We ran rVV10 on the (001) surface plane of Pd4Te [#114] (11.5 Å slab) and found that its vacuum work function is 4.92 eV.